{"formula": "the reaction CHC(O)CHCC(C)CC* + O* → CCC(C)CCHC(C)O* + OH* on Ru(10-11)", "xc": "r2SCAN+rVV10//rev-vdW-DF2", "remark": "the same calculation in rev-vdW-DF2 missed its lab check", "transition-state energy relative to the separately adsorbed reactants [eV]": 1.79}